Calculated properties

- BaSr$_{2}$TeS$_{2}$ (space group Cc, #9): GAM (remark: doubtful) electron band mass 0.46 m₀
- Ga$_{2}$GeTe (space group I$\bar{4}$2d, #122): r²SCAN+rVV10 electron band mass 0.04 m₀
- BiGaO3 (space group Cm): hybrid DFT (HSE06) electron band mass 0.38 m₀
- In$_{2}$Ga$_{4}$Te$_{5}$Se (space group Cm, #8), 2D form, 1 layer: rVV10 electron band mass 0.25 m₀
- Bi$_{4}$SnSiO$_{10}$ (space group Cm, #8): DFT (PBEsol) electron band mass 0.54 m₀
- LaCrCl$_{6}$ (space group Fm$\bar{3}$m, #225): DFT (r2SCAN) (remark: doubtful) electron band mass 0.79 m₀
- Ba2BiSb3O8 (space group Cm): rev-vdW-DF2 electron band mass 2.08 m₀
- In$_{2}$S$_{2}$Se (space group R$\bar{3}$m, #166), 2D form, 1 layer: HSEsol electron band mass 0.23 m₀